Calculations on the gas-phase reaction MgCl(NHMe) → MgCl + NHMe with a collision-limit estimate on CCSD(T)//PBE0-D3(BJ) (remark: not checked against measurements) yield a log10(k∞,max/s⁻¹) at 200 °C of -16.4, a log10(k∞,max/s⁻¹) at 300 °C of -10.4 and a log10(k∞,max/s⁻¹) at 400 °C of -6.3. With a collision-limit estimate on ωB97M(2)//PBE0-D3(BJ), we obtain for the gas-phase reaction Co(MeCp)(CO)2 → Co(CO)2 + MeCp (remark: not checked against measurements; far from the other functionals) a log10(k∞,max/s⁻¹) at 200 °C of -32.5, a log10(k∞,max/s⁻¹) at 300 °C of -23.3 and a log10(k∞,max/s⁻¹) at 400 °C of -16.9. Calculations on the gas-phase reaction Zn(SMe)2 → Zn(SMe) + SMe with a collision-limit estimate on ωB97M-V//PBE0-D3(BJ) (remark: not checked against measurements) yield a log10(k∞,max/s⁻¹) at 200 °C of -16.5, a log10(k∞,max/s⁻¹) at 300 °C of -10.3 and a log10(k∞,max/s⁻¹) at 400 °C of -6.0. With a collision-limit estimate on CCSD(T)//PBE0-D3(BJ), we obtain for the gas-phase reaction Ge(SMe)4 → Ge(SMe)3 + SMe (remark: not checked against measurements) a log10(k∞,max/s⁻¹) at 200 °C of -13.8, a log10(k∞,max/s⁻¹) at 300 °C of -7.9 and a log10(k∞,max/s⁻¹) at 400 °C of -3.8. Calculations on the gas-phase reaction TaCl4(dmp) → TaCl4 + dmp (dmp: 3-dimethylaminopropyl) with a collision-limit estimate on ωB97M-V//PBE0-D3(BJ) (remark: not checked against measurements) yield a log10(k∞,max/s⁻¹) at 200 °C of -11.4, a log10(k∞,max/s⁻¹) at 300 °C of -5.7 and a log10(k∞,max/s⁻¹) at 400 °C of -1.6. With a collision-limit estimate on r²SCAN-D4//PBE0-D3(BJ), we obtain for the gas-phase reaction [ZnMe(SMe)]2 → 2 ZnMe(SMe) (remark: not checked against measurements) a log10(k∞,max/s⁻¹) at 200 °C of 7.2, a log10(k∞,max/s⁻¹) at 300 °C of 9.3 and a log10(k∞,max/s⁻¹) at 400 °C of 10.7. Calculations on the gas-phase reaction SiH2Et2 → SiHEt2 + H with a collision-limit estimate on ωB97M-V//PBE0-D3(BJ) (remark: not checked against measurements) yield a log10(k∞,max/s⁻¹) at 200 °C of -26.4, a log10(k∞,max/s⁻¹) at 300 °C of -18.8 and a log10(k∞,max/s⁻¹) at 400 °C of -13.5. With a collision-limit estimate on PBE0-D3(BJ), we obtain for the gas-phase reaction Hf(NMe2)3(OtBu) → Hf(NMe2)3 + OtBu (remark: not checked against measurements) a log10(k∞,max/s⁻¹) at 200 °C of -35.6, a log10(k∞,max/s⁻¹) at 300 °C of -26.0 and a log10(k∞,max/s⁻¹) at 400 °C of -19.2. With a collision-limit estimate on ωB97M(2)//PBE0-D3(BJ), we obtain for the gas-phase reaction Ir(hfac)(cod) → Ir(hfac) + cod (cod: 1,5-cyclooctadiene, hfac: hexafluoroacetylacetonato) (remark: not checked against measurements) a log10(k∞,max/s⁻¹) at 200 °C of -36.1, a log10(k∞,max/s⁻¹) at 300 °C of -26.1 and a log10(k∞,max/s⁻¹) at 400 °C of -19.1. Calculations on the gas-phase reaction [Ge(NEtMe)2]2 → 2 Ge(NEtMe)2 with a collision-limit estimate on ωB97M-V//PBE0-D3(BJ) (remark: not checked against measurements) yield a log10(k∞,max/s⁻¹) at 200 °C of 11.6 and a log10(k∞,max/s⁻¹) at 300 °C of 13.0. With a collision-limit estimate on ωB97M-V//PBE0-D3(BJ), we obtain for the gas-phase reaction TaCl5(SMe2) → TaCl5 + Me2S (remark: not checked against measurements) a log10(k∞,max/s⁻¹) at 200 °C of 8.3, a log10(k∞,max/s⁻¹) at 300 °C of 10.0 and a log10(k∞,max/s⁻¹) at 400 °C of 11.2. Calculations on the gas-phase reaction GeMe3(iPr-amd) → GeMe3 + iPr-amd (iPr-amd: N,N'-diisopropylacetamidinato) with a collision-limit estimate on ωB97M-V//PBE0-D3(BJ) (remark: not checked against measurements) yield a log10(k∞,max/s⁻¹) at 200 °C of -14.4, a log10(k∞,max/s⁻¹) at 300 °C of -8.2 and a log10(k∞,max/s⁻¹) at 400 °C of -3.9.